{"compound": "NiAl", "space_group": "R-3m, rhombohedral", "method": "hybrid DFT (HSE06)", "remark": "doubtful: it includes the strain energy of another functional's geometry", "total energy with respect to the CsCl structure type [meV atom⁻¹]": 278.9}
{"compound": "L10 FePd", "method": "MACE-MPA-0 (machine-learned potential)", "total energy with respect to the CsCl structure type [meV atom⁻¹]": -110.2}
{"compound": "TaCu", "space_group": "R-3m, rhombohedral", "method": "hybrid DFT (HSE06)", "remark": "doubtful: it includes the strain energy of another functional's geometry", "total energy with respect to the CsCl structure type [meV atom⁻¹]": 107.8}
{"compound": "PdIn", "space_group": "P6/mmm, hexagonal", "method": "MS2", "remark": "doubtful: it includes the strain energy of another functional's geometry", "total energy with respect to the CsCl structure type [meV atom⁻¹]": 55.69}
{"compound": "FeNi", "space_group": "R-3m, rhombohedral", "method": "DFT (r2SCAN)", "remark": "doubtful: it includes the strain energy of another functional's geometry", "total energy with respect to the CsCl structure type [meV atom⁻¹]": -33.98}
{"compound": "VNi", "space_group": "Amm2, orthorhombic", "method": "RPA@PBEsol", "remark": "doubtful: it includes the strain energy of another functional's geometry", "total energy with respect to the CsCl structure type [meV atom⁻¹]": -79.66}